Relaxed structures from a DFT study of Ru(CH2CHCH2)2(cod) adsorbed on Ru(0001) precovered with 7.5 O per nm²

They can include metastable forms and reference structures, such as a clean host or a free molecule. Learned potentials proposed many of the starting structures, and made any amorphous part.

A slab (C14H22O12Ru101), relaxed in rev-vdW-DF2 with the first 50 atoms held:
149
Lattice="13.5531 0 0 -6.7765 11.7373 0 0 0 27.5" pbc="T T F"
Ru 0 1.565 6
Ru 2.711 1.565 6
Ru 5.421 1.565 6
Ru 8.132 1.565 6
Ru 10.842 1.565 6
Ru -1.355 3.912 6
Ru 1.355 3.912 6
Ru 4.066 3.912 6
Ru 6.777 3.912 6
Ru 9.487 3.912 6
Ru -2.711 6.26 6
Ru 0 6.26 6
Ru 2.711 6.26 6
Ru 5.421 6.26 6
Ru 8.132 6.26 6
Ru -4.066 8.607 6
Ru -1.355 8.607 6
Ru 1.355 8.607 6
Ru 4.066 8.607 6
Ru 6.776 8.607 6
Ru -5.421 10.955 6
Ru -2.711 10.955 6
Ru 0 10.955 6
Ru 2.711 10.955 6
Ru 5.421 10.955 6
Ru 1.355 0.782 8.138
Ru 4.066 0.782 8.138
Ru 6.777 0.782 8.138
Ru 9.487 0.782 8.138
Ru 12.198 0.782 8.138
Ru 0 3.13 8.138
Ru 2.711 3.13 8.138
Ru 5.421 3.13 8.138
Ru 8.132 3.13 8.138
Ru 10.843 3.13 8.138
Ru -1.355 5.477 8.138
Ru 1.355 5.477 8.138
Ru 4.066 5.477 8.138
Ru 6.777 5.477 8.138
Ru 9.487 5.477 8.138
Ru -2.711 7.825 8.138
Ru 0 7.825 8.138
Ru 2.711 7.825 8.138
Ru 5.421 7.825 8.138
Ru 8.132 7.825 8.138
Ru -4.066 10.172 8.138
Ru -1.355 10.172 8.138
Ru 1.355 10.172 8.138
Ru 4.066 10.172 8.138
Ru 6.777 10.172 8.138
Ru -5.42 10.957 10.25
Ru 0.018 1.563 10.293
Ru 2.711 1.572 10.257
Ru 5.418 1.55 10.28
Ru 8.141 1.578 10.274
Ru 10.836 1.569 10.286
Ru -1.354 3.902 10.279
Ru 1.368 3.917 10.26
Ru 4.053 3.895 10.3
Ru 6.791 3.909 10.277
Ru 9.485 3.902 10.254
Ru 8.125 6.247 10.287
Ru -2.71 6.28 10.296
Ru 0.017 6.264 10.257
Ru 2.699 6.251 10.3
Ru 5.434 6.266 10.258
Ru -4.057 8.6 10.253
Ru -1.344 8.596 10.255
Ru 1.344 8.597 10.301
Ru 4.081 8.611 10.261
Ru 6.766 8.593 10.295
Ru -2.719 10.947 10.317
Ru -0.011 10.956 10.287
Ru 2.719 10.953 10.255
Ru 5.406 10.954 10.284
Ru 1.336 0.745 12.404
Ru 4.149 0.743 12.404
Ru 6.692 0.734 12.405
Ru 9.489 0.771 12.405
Ru 12.194 0.829 12.39
Ru -0.065 3.092 12.387
Ru 5.391 3.112 12.366
Ru 10.929 3.141 12.382
Ru 2.756 3.157 12.444
Ru 4.02 5.444 12.381
Ru -1.379 5.485 12.366
Ru 6.774 5.516 12.444
Ru 9.527 5.488 12.373
Ru -2.765 7.806 12.428
Ru 0.061 7.835 12.445
Ru 2.662 7.795 12.386
Ru 8.114 7.766 12.382
Ru -4.103 10.149 12.443
Ru 1.316 10.145 12.368
Ru 4.101 10.165 12.419
Ru 6.733 10.168 12.354
Ru -1.346 10.263 12.397
Ru 8.146 3.131 12.48
Ru 1.397 5.502 12.467
Ru 5.46 7.842 12.452
O 2.799 1.525 13.615
O 8.074 1.482 13.63
O 1.287 3.856 13.625
O 6.69 3.909 13.633
O 5.348 6.24 13.648
O 4.021 8.574 13.636
O -1.343 8.702 13.594
O 2.681 10.909 13.617
O 9.65 3.973 13.659
O -0.069 6.226 13.653
O -4.147 8.529 13.683
O -5.534 10.925 13.672
H 11.125 0.228 14.675
C 12.119 0.691 14.665
H 12.984 0.022 14.751
H 11.322 2.632 15.224
C 12.211 1.995 15.276
H 5.803 9.484 15.375
H 0.791 2.082 15.721
H -5.468 9.628 15.864
H 1.294 0.206 15.999
C -0.21 2.419 15.999
H 9.557 1.385 16.322
H -0.243 3.41 16.46
C 6.013 9.469 16.457
C 7.455 9.949 16.707
H 3.972 10.259 16.71
H 5.892 8.411 16.76
C -6.002 11.46 16.831
Ru 12.324 0.737 17.054
C 10.12 1.185 17.239
C 4.972 10.31 17.155
H 10.963 3.179 17.275
H 7.875 9.473 17.606
C 10.902 2.217 17.791
H 9.705 0.393 17.864
C 0.733 0.422 18.05
H 1.233 1.395 18.086
C 5.067 10.777 18.472
C 11.833 1.939 18.831
H 4.128 11.037 18.966
H -1.011 2.727 19.098
H 6.6 9.448 19.187
C 6.208 10.447 19.421
C -6.213 11.494 19.395
H 11.562 1.279 19.655
H -5.254 11.029 19.697
H 0.358 0.536 20.144
H 5.806 10.379 20.443

A slab (C14H22O12Ru101), relaxed in rev-vdW-DF2 with the first 50 atoms held:
149
Lattice="13.5531 0 0 -6.7765 11.7373 0 0 0 27.5" pbc="T T F"
Ru 0 1.565 6
Ru 2.711 1.565 6
Ru 5.421 1.565 6
Ru 8.132 1.565 6
Ru 10.842 1.565 6
Ru -1.355 3.912 6
Ru 1.355 3.912 6
Ru 4.066 3.912 6
Ru 6.777 3.912 6
Ru 9.487 3.912 6
Ru -2.711 6.26 6
Ru 0 6.26 6
Ru 2.711 6.26 6
Ru 5.421 6.26 6
Ru 8.132 6.26 6
Ru -4.066 8.607 6
Ru -1.355 8.607 6
Ru 1.355 8.607 6
Ru 4.066 8.607 6
Ru 6.776 8.607 6
Ru -5.421 10.955 6
Ru -2.711 10.955 6
Ru 0 10.955 6
Ru 2.711 10.955 6
Ru 5.421 10.955 6
Ru 1.355 0.782 8.138
Ru 4.066 0.782 8.138
Ru 6.777 0.782 8.138
Ru 9.487 0.782 8.138
Ru 12.198 0.782 8.138
Ru 0 3.13 8.138
Ru 2.711 3.13 8.138
Ru 5.421 3.13 8.138
Ru 8.132 3.13 8.138
Ru 10.843 3.13 8.138
Ru -1.355 5.477 8.138
Ru 1.355 5.477 8.138
Ru 4.066 5.477 8.138
Ru 6.777 5.477 8.138
Ru 9.487 5.477 8.138
Ru -2.711 7.825 8.138
Ru 0 7.825 8.138
Ru 2.711 7.825 8.138
Ru 5.421 7.825 8.138
Ru 8.132 7.825 8.138
Ru -4.066 10.172 8.138
Ru -1.355 10.172 8.138
Ru 1.355 10.172 8.138
Ru 4.066 10.172 8.138
Ru 6.777 10.172 8.138
Ru 1.366 3.921 10.249
Ru 9.502 3.906 10.249
Ru -0.012 1.551 10.298
Ru 2.724 1.565 10.269
Ru 5.417 1.564 10.255
Ru 8.134 1.556 10.293
Ru 10.862 1.575 10.255
Ru -1.374 3.902 10.297
Ru 4.059 3.905 10.284
Ru 6.777 3.909 10.277
Ru -2.722 6.254 10.278
Ru 0.012 6.271 10.27
Ru 2.709 6.259 10.319
Ru 5.427 6.269 10.282
Ru 8.142 6.255 10.295
Ru -4.072 8.593 10.281
Ru -1.337 8.603 10.272
Ru 1.349 8.594 10.266
Ru 4.073 8.601 10.259
Ru 6.781 8.611 10.257
Ru -5.431 10.947 10.285
Ru -2.696 10.966 10.267
Ru 0 10.955 10.305
Ru 2.723 10.95 10.314
Ru 5.433 10.96 10.267
Ru 5.453 3.141 12.342
Ru 9.416 0.732 12.407
Ru 1.325 0.762 12.375
Ru 6.887 0.759 12.411
Ru -0.045 3.11 12.376
Ru 2.698 3.143 12.411
Ru 8.107 3.135 12.354
Ru 4.097 5.443 12.385
Ru -1.372 5.46 12.363
Ru 1.368 5.469 12.435
Ru 6.741 5.453 12.373
Ru 9.496 5.559 12.395
Ru -2.801 7.774 12.395
Ru 2.736 7.822 12.426
Ru 5.406 7.802 12.385
Ru 8.213 7.782 12.381
Ru -4.093 10.161 12.361
Ru -1.37 10.168 12.422
Ru 1.36 10.265 12.411
Ru 4.07 0.777 12.476
Ru 12.245 0.802 12.457
Ru 10.899 3.148 12.451
Ru 0.006 7.816 12.473
Ru 4.069 10.171 12.455
Ru 6.852 10.221 12.454
O 10.763 1.524 13.627
O 2.634 1.567 13.647
O 5.583 1.63 13.631
O 1.309 3.884 13.65
O 9.433 3.976 13.593
O 6.893 8.54 13.611
O -1.458 8.564 13.617
O 1.393 8.718 13.643
O -0.043 6.186 13.659
O 4.081 8.553 13.694
O -2.768 10.89 13.656
O 5.464 10.982 13.682
H 6.752 4.052 14.747
C 4.167 5.384 14.718
C 5.509 5.9 14.701
H 5.61 6.984 14.72
H 3.961 4.316 14.782
C 6.708 5.133 14.87
H 3.352 6.077 14.933
H 7.658 5.651 15.012
H 5.489 2.756 15.488
H 3.491 1.811 16.137
H 2.277 3.785 16.336
H 6.99 7.482 16.346
C 5.225 3.004 16.519
H 4.596 8.026 16.486
Ru 5.407 5.208 16.8
C 3.876 2.447 16.949
H 7.306 3.237 16.958
C 6.411 7.11 17.198
C 2.845 3.554 17.251
C 5.038 7.399 17.266
C 6.299 3.274 17.388
H 2.862 5.726 17.628
H 4.008 1.786 17.82
C 3.473 4.828 17.768
H 8.004 5.793 17.829
H 2.096 3.197 17.984
C 6.98 6.111 18.041
H 4.506 7.402 18.218
C 4.462 4.875 18.772
C 6.252 3.068 18.883
H 6.345 1.99 19.111
H 6.701 6.054 19.094
H 7.135 3.551 19.328
H 4.531 5.803 19.345
C 4.975 3.649 19.515
H 4.181 2.888 19.555
H 5.179 3.926 20.561

A slab (C14H22O12Ru101), relaxed in rev-vdW-DF2 with the first 50 atoms held:
149
Lattice="13.5531 0 0 -6.7765 11.7373 0 0 0 27.5" pbc="T T F"
Ru 0 1.565 6
Ru 2.711 1.565 6
Ru 5.421 1.565 6
Ru 8.132 1.565 6
Ru 10.842 1.565 6
Ru -1.355 3.912 6
Ru 1.355 3.912 6
Ru 4.066 3.912 6
Ru 6.777 3.912 6
Ru 9.487 3.912 6
Ru -2.711 6.26 6
Ru 0 6.26 6
Ru 2.711 6.26 6
Ru 5.421 6.26 6
Ru 8.132 6.26 6
Ru -4.066 8.607 6
Ru -1.355 8.607 6
Ru 1.355 8.607 6
Ru 4.066 8.607 6
Ru 6.776 8.607 6
Ru -5.421 10.955 6
Ru -2.711 10.955 6
Ru 0 10.955 6
Ru 2.711 10.955 6
Ru 5.421 10.955 6
Ru 1.355 0.782 8.138
Ru 4.066 0.782 8.138
Ru 6.777 0.782 8.138
Ru 9.487 0.782 8.138
Ru 12.198 0.782 8.138
Ru 0 3.13 8.138
Ru 2.711 3.13 8.138
Ru 5.421 3.13 8.138
Ru 8.132 3.13 8.138
Ru 10.843 3.13 8.138
Ru -1.355 5.477 8.138
Ru 1.355 5.477 8.138
Ru 4.066 5.477 8.138
Ru 6.777 5.477 8.138
Ru 9.487 5.477 8.138
Ru -2.711 7.825 8.138
Ru 0 7.825 8.138
Ru 2.711 7.825 8.138
Ru 5.421 7.825 8.138
Ru 8.132 7.825 8.138
Ru -4.066 10.172 8.138
Ru -1.355 10.172 8.138
Ru 1.355 10.172 8.138
Ru 4.066 10.172 8.138
Ru 6.777 10.172 8.138
Ru -0.013 1.557 10.293
Ru 2.728 1.572 10.26
Ru 5.41 1.564 10.287
Ru 8.143 1.559 10.291
Ru 10.846 1.569 10.258
Ru -1.366 3.904 10.297
Ru 1.368 3.916 10.267
Ru 4.062 3.901 10.281
Ru 6.779 3.91 10.275
Ru 9.492 3.914 10.256
Ru 2.702 6.244 10.278
Ru -2.723 6.25 10.298
Ru 0.015 6.265 10.263
Ru 5.425 6.269 10.284
Ru 8.141 6.258 10.255
Ru -4.076 8.598 10.297
Ru -1.342 8.611 10.262
Ru 1.342 8.597 10.29
Ru 4.073 8.615 10.271
Ru 6.785 8.603 10.259
Ru -5.433 10.943 10.294
Ru -0.015 10.949 10.279
Ru 5.416 10.947 10.281
Ru -2.7 10.96 10.265
Ru 2.722 10.951 10.27
Ru 6.782 0.805 12.348
Ru 4.098 5.458 12.323
Ru 1.3 0.751 12.371
Ru 4.077 0.791 12.412
Ru 9.436 0.758 12.432
Ru -0.053 3.101 12.376
Ru 2.735 3.145 12.424
Ru 8.096 3.09 12.364
Ru 10.886 3.146 12.446
Ru 5.455 3.161 12.379
Ru -1.408 5.447 12.382
Ru 1.38 5.506 12.444
Ru 6.709 5.46 12.367
Ru -2.765 7.793 12.382
Ru 2.688 7.771 12.371
Ru 5.376 7.782 12.443
Ru 8.172 7.842 12.447
Ru -4.119 10.138 12.378
Ru -1.32 10.174 12.432
Ru 1.305 10.176 12.366
Ru 12.253 0.801 12.452
Ru 9.529 5.5 12.455
Ru 0.036 7.842 12.454
Ru 4.017 10.142 12.541
Ru 6.824 10.204 12.453
O 2.651 1.533 13.605
O 1.306 3.889 13.614
O 9.428 3.879 13.625
O -0.061 6.228 13.635
O 8.054 6.208 13.623
O -1.41 8.568 13.632
O 6.798 8.598 13.648
O -2.75 10.922 13.616
O 10.849 1.578 13.651
O 3.963 8.447 13.704
O 2.525 10.94 13.705
O 5.498 10.994 13.694
H 6.108 2.728 14.285
H 6.343 0.889 14.499
H 8.311 2.266 14.943
H 5.907 4.485 14.919
C 5.613 3.437 14.996
H -0.575 10.425 15.252
C 6.913 0.707 15.451
H 4.346 0.928 15.457
C 8.036 1.527 15.702
C 4.499 3.079 15.804
C -0.043 11.038 15.995
H 9.799 0.356 16.054
H 0.944 10.566 16.117
C 4.207 1.751 16.155
H 3.981 3.891 16.325
C 9.181 1.101 16.589
H 8.379 4.428 16.627
H 9.831 1.974 16.753
Ru 6.317 2.336 16.809
H 3.443 1.584 16.917
H 6.066 5.117 17.061
H -1.913 10.895 17.084
C -0.845 11.03 17.312
C 7.828 3.923 17.424
C 6.506 4.337 17.691
C 8.686 0.551 17.94
H -0.553 10.162 17.933
H 1.817 11.192 17.9
C 6.098 0.566 18.112
H 8.441 3.471 18.202
C 7.355 1.156 18.375
C 5.654 3.579 18.533
H 4.601 3.867 18.589
H 9.439 0.759 18.715
H 5.295 0.762 18.83
H 7.423 1.77 19.276
H 6.037 3.111 19.44

A slab (C14H22O12Ru101), relaxed in rev-vdW-DF2 with the first 50 atoms held:
149
Lattice="13.5531 0 0 -6.7765 11.7373 0 0 0 27.5" pbc="T T F"
Ru 0 1.565 6
Ru 2.711 1.565 6
Ru 5.421 1.565 6
Ru 8.132 1.565 6
Ru 10.842 1.565 6
Ru -1.355 3.912 6
Ru 1.355 3.912 6
Ru 4.066 3.912 6
Ru 6.777 3.912 6
Ru 9.487 3.912 6
Ru -2.711 6.26 6
Ru 0 6.26 6
Ru 2.711 6.26 6
Ru 5.421 6.26 6
Ru 8.132 6.26 6
Ru -4.066 8.607 6
Ru -1.355 8.607 6
Ru 1.355 8.607 6
Ru 4.066 8.607 6
Ru 6.776 8.607 6
Ru -5.421 10.955 6
Ru -2.711 10.955 6
Ru 0 10.955 6
Ru 2.711 10.955 6
Ru 5.421 10.955 6
Ru 1.355 0.782 8.138
Ru 4.066 0.782 8.138
Ru 6.777 0.782 8.138
Ru 9.487 0.782 8.138
Ru 12.198 0.782 8.138
Ru 0 3.13 8.138
Ru 2.711 3.13 8.138
Ru 5.421 3.13 8.138
Ru 8.132 3.13 8.138
Ru 10.843 3.13 8.138
Ru -1.355 5.477 8.138
Ru 1.355 5.477 8.138
Ru 4.066 5.477 8.138
Ru 6.777 5.477 8.138
Ru 9.487 5.477 8.138
Ru -2.711 7.825 8.138
Ru 0 7.825 8.138
Ru 2.711 7.825 8.138
Ru 5.421 7.825 8.138
Ru 8.132 7.825 8.138
Ru -4.066 10.172 8.138
Ru -1.355 10.172 8.138
Ru 1.355 10.172 8.138
Ru 4.066 10.172 8.138
Ru 6.777 10.172 8.138
Ru 2.719 1.563 10.248
Ru 6.774 3.923 10.249
Ru 2.711 6.266 10.237
Ru 8.127 6.266 10.248
Ru -2.697 10.956 10.239
Ru -0.006 10.951 10.237
Ru 0.005 1.557 10.26
Ru 5.424 1.553 10.332
Ru 8.137 1.569 10.261
Ru 10.845 1.558 10.258
Ru -1.352 3.906 10.254
Ru 1.356 3.904 10.305
Ru 4.071 3.919 10.272
Ru 9.483 3.896 10.327
Ru -2.703 6.247 10.258
Ru 0.001 6.247 10.266
Ru 5.433 6.273 10.341
Ru -4.075 8.591 10.292
Ru -1.35 8.624 10.278
Ru 1.37 8.59 10.297
Ru 4.055 8.596 10.259
Ru 6.79 8.6 10.26
Ru -5.416 10.964 10.291
Ru 2.711 10.96 10.287
Ru 5.425 10.963 10.302
Ru -1.358 5.449 12.322
Ru 1.321 0.77 12.441
Ru 4.085 0.809 12.44
Ru 6.776 0.759 12.433
Ru 9.538 0.757 12.432
Ru 2.74 3.134 12.368
Ru 5.39 3.145 12.381
Ru 8.126 3.121 12.434
Ru 1.365 5.458 12.359
Ru 4.068 5.45 12.386
Ru 9.499 5.477 12.358
Ru -2.687 7.81 12.355
Ru -0.019 7.804 12.375
Ru 2.691 7.856 12.431
Ru 8.164 7.863 12.427
Ru 1.359 10.144 12.35
Ru -4.067 10.154 12.351
Ru -1.351 10.163 12.387
Ru 4.028 10.214 12.384
Ru 6.821 10.221 12.389
Ru 12.203 0.717 12.472
Ru 0.022 3.188 12.473
Ru 10.807 3.181 12.481
Ru 6.74 5.479 12.452
Ru 5.437 7.846 12.452
O 2.695 6.193 13.643
O 8.214 6.248 13.65
O -2.768 10.889 13.648
O 8.146 1.542 13.652
O 10.848 1.545 13.689
O 0.005 1.552 13.684
O 2.723 1.638 13.653
O 6.684 3.888 13.669
O -1.363 4.027 13.712
O 4.035 8.705 13.659
O 6.829 8.714 13.67
O 0.059 10.859 13.666
H -1.308 6.135 14.586
C -1.324 7.227 14.595
C -2.625 7.841 14.654
C -0.06 7.888 14.775
H -2.742 8.92 14.751
H 0.057 8.97 14.765
H -3.487 7.204 14.864
H 0.834 7.283 14.942
H -1.145 10.327 15.55
H 0.069 5.475 16.184
H -3.095 11.353 16.247
H -2.348 5.054 16.289
H -4.415 9.437 16.322
C -1.434 10.047 16.566
Ru -1.382 7.819 16.738
C -0.495 5.841 17.048
H 0.624 9.668 17.003
C -2.753 10.652 17.022
C -1.882 5.627 17.096
C -3.846 9.589 17.253
C -0.387 9.668 17.427
H -3.959 7.404 17.518
H 1.167 7.032 17.745
C -3.295 8.256 17.704
C 0.124 6.766 17.939
H -2.592 11.251 17.931
H -2.424 5.613 18.042
H -4.586 9.944 17.997
C -2.317 8.102 18.712
C -0.433 9.795 18.93
H -0.155 6.787 18.993
H -2.312 7.144 19.238
H -0.278 10.853 19.218
H 0.417 9.239 19.353
C -1.745 9.255 19.525
H -2.496 10.056 19.603
H -1.565 8.91 20.554

A slab (C14H22O12Ru101), relaxed in rev-vdW-DF2 with the first 50 atoms held:
149
Lattice="13.5531 0 0 -6.7765 11.7373 0 0 0 27.5" pbc="T T F"
Ru 0 1.565 6
Ru 2.711 1.565 6
Ru 5.421 1.565 6
Ru 8.132 1.565 6
Ru 10.842 1.565 6
Ru -1.355 3.912 6
Ru 1.355 3.912 6
Ru 4.066 3.912 6
Ru 6.777 3.912 6
Ru 9.487 3.912 6
Ru -2.711 6.26 6
Ru 0 6.26 6
Ru 2.711 6.26 6
Ru 5.421 6.26 6
Ru 8.132 6.26 6
Ru -4.066 8.607 6
Ru -1.355 8.607 6
Ru 1.355 8.607 6
Ru 4.066 8.607 6
Ru 6.776 8.607 6
Ru -5.421 10.955 6
Ru -2.711 10.955 6
Ru 0 10.955 6
Ru 2.711 10.955 6
Ru 5.421 10.955 6
Ru 1.355 0.782 8.138
Ru 4.066 0.782 8.138
Ru 6.777 0.782 8.138
Ru 9.487 0.782 8.138
Ru 12.198 0.782 8.138
Ru 0 3.13 8.138
Ru 2.711 3.13 8.138
Ru 5.421 3.13 8.138
Ru 8.132 3.13 8.138
Ru 10.843 3.13 8.138
Ru -1.355 5.477 8.138
Ru 1.355 5.477 8.138
Ru 4.066 5.477 8.138
Ru 6.777 5.477 8.138
Ru 9.487 5.477 8.138
Ru -2.711 7.825 8.138
Ru 0 7.825 8.138
Ru 2.711 7.825 8.138
Ru 5.421 7.825 8.138
Ru 8.132 7.825 8.138
Ru -4.066 10.172 8.138
Ru -1.355 10.172 8.138
Ru 1.355 10.172 8.138
Ru 4.066 10.172 8.138
Ru 6.777 10.172 8.138
Ru 5.416 1.548 10.279
Ru 0.019 1.561 10.294
Ru 2.707 1.575 10.256
Ru 8.149 1.578 10.275
Ru 10.834 1.565 10.284
Ru -1.355 3.904 10.291
Ru 1.373 3.92 10.251
Ru 4.052 3.895 10.299
Ru 6.789 3.908 10.276
Ru 9.48 3.907 10.255
Ru 8.127 6.243 10.287
Ru -2.71 6.274 10.302
Ru 0.015 6.261 10.259
Ru 2.697 6.25 10.301
Ru 5.434 6.268 10.258
Ru -4.058 8.601 10.25
Ru -1.343 8.597 10.254
Ru 1.346 8.597 10.303
Ru 4.081 8.614 10.262
Ru 6.766 8.599 10.296
Ru -2.718 10.948 10.314
Ru 5.409 10.947 10.28
Ru -5.421 10.96 10.257
Ru -0.008 10.954 10.286
Ru 2.72 10.954 10.265
Ru 12.193 0.837 12.332
Ru 4.151 0.74 12.402
Ru 6.692 0.733 12.401
Ru 1.324 0.754 12.424
Ru 9.507 0.772 12.43
Ru -0.072 3.069 12.4
Ru 5.39 3.112 12.363
Ru 10.944 3.106 12.398
Ru 2.751 3.159 12.443
Ru 4.019 5.443 12.379
Ru -1.379 5.48 12.374
Ru 6.772 5.514 12.439
Ru 9.525 5.495 12.388
Ru -2.756 7.811 12.417
Ru 0.059 7.839 12.444
Ru 2.661 7.793 12.387
Ru 5.462 7.843 12.45
Ru 8.114 7.77 12.372
Ru 1.315 10.143 12.374
Ru -4.103 10.157 12.434
Ru 4.112 10.18 12.444
Ru 6.718 10.171 12.376
Ru -1.346 10.261 12.395
Ru 8.136 3.127 12.472
Ru 1.399 5.494 12.469
O 2.808 1.526 13.606
O 8.066 1.482 13.623
O 1.275 3.845 13.626
O 6.687 3.909 13.634
O 9.65 3.944 13.624
O -0.06 6.229 13.649
O 5.349 6.237 13.647
O 4.02 8.569 13.627
O -1.345 8.701 13.599
O 2.676 10.907 13.619
O -4.137 8.546 13.661
O -5.54 10.924 13.669
H 9.332 6.673 14.916
H 6.981 7.336 15.279
H -2.37 4.791 15.465
H 7.499 9.086 15.509
H 7.425 5.481 15.741
C 9.477 6.058 15.814
H -1.991 6.491 15.753
C 7.226 8.138 15.979
H -3.197 9.134 15.95
C -2.644 5.669 16.085
C 8.353 5.378 16.31
H 7.582 3.467 16.901
H 9.333 3.545 16.872
C -3.281 8.802 16.987
C 8.435 4.116 17.152
C 6.642 8.168 17.266
H -4.977 10.078 17.348
H -2.377 8.377 17.424
H 6.16 6.056 17.511
Ru 8.639 7.274 17.471
C -2.383 5.37 17.574
H 11.031 4.298 17.782
H -1.328 5.585 17.802
H 6.546 9.127 17.782
C -4.292 9.354 17.798
C 6.455 6.981 18.006
C -3.267 6.192 18.501
C 8.423 4.416 18.666
H 7.383 4.421 19.027
C 9.052 5.747 19.017
H -2.719 6.918 19.108
H 6.165 7.064 19.056
C -4.608 8.789 19.06
H 8.934 3.605 19.222
H 8.064 9.169 19.585
H -3.818 8.427 19.719
H 8.74 6.151 19.985
